Calculated properties

With r2SCAN+rVV10, we obtain for vacancy-compensated Ca-doped Pca2₁ Hf₀.₅Zr₀.₅O₂, Ca on 3.12% of cation sites and vacancies on 1.56% of O sites ((001) film at +1% biaxial strain, one quasi-random Zr16Hf15CaO63 cell) an effective coordination number of Ca of 6.0, a mean bond length of Ca of 2.309 Å, an effective coordination number of Hf of 6.6, a mean bond length of Hf of 2.135 Å, an effective coordination number of Zr of 6.6 and a mean bond length of Zr of 2.150 Å.

Calculations on vacancy-compensated Ca-doped Pca2₁ HfO₂, Ca on 3.12% of cation sites and vacancies on 1.56% of O sites ((001) film at +1% biaxial strain, one quasi-random Hf31CaO63 cell) with r2SCAN+rVV10 yield an effective coordination number of Ca of 5.9, a mean bond length of Ca of 2.304 Å, an effective coordination number of Hf of 6.6, a mean bond length of Hf of 2.135 Å, an effective coordination number of O of 3.4 and a mean bond length of O of 2.137 Å.